Compound  Space group  Functional  Enthalpy of formation [eV per atom]
ScSBr  #156  r2SCAN+rVV10  -2.05
AlAuHf  #216  r2SCANh  -0.63
Ag₂S₄O₁₃  #5  r2SCAN+rVV10  -1.10
NbCuN₂  #166  r2SCAN+rVV10  -0.62
GaPdMn  #194  r2SCAN+rVV10  -0.52
CoMn₂  #62  r²SCAN  -0.10
In₂SbAs  #26  HSE06+D3  -0.18
CaMn2Sn2  I4/mmm  r²SCAN  -0.34
SmMnCoSiC  Amm2  r²SCAN  -0.48
BaLiI₃  #74  r2SCAN+rVV10  -1.74
Ruddlesden–Popper Co₂Sr₃O₅Cl₂  -  r2SCAN+rVV10  -2.36
NbCuF₆  #148  B3LYP  -2.92
Lu₂NaF₇  #5  r²SCAN  -4.09
TaPO2N2  I41md  r2SCAN+rVV10  -1.80
AgLiF₃  #9  r2SCAN+rVV10  -2.02
La₃Li₃Sb₄  #220  r²SCAN  -1.04